Compound & Case & Theory & Remark & Calculated band gap (counting any defect levels) [eV] \\
\hline
wz-Ga$_{0.75}$Sc$_{0.25}$N containing compensating V$_{cation}$ (2.08% of cation sites) and V_N (2.08% of N sites) & cell and ions relaxed to zero stress, single Ga$_{35}$Sc$_{12}$N$_{47}$ SQS cell & hybrid DFT (HSE06) & this method missed its lab check & 2.19 \\